- Ca3Ag7Ga2 (C2/m), non-spin-polarized: DFT-r2SCAN theoretical density 6.80 g/cc, cohesive energy of the solid 2.95 eV atom⁻¹, N(EF) 0.421 per eV per atom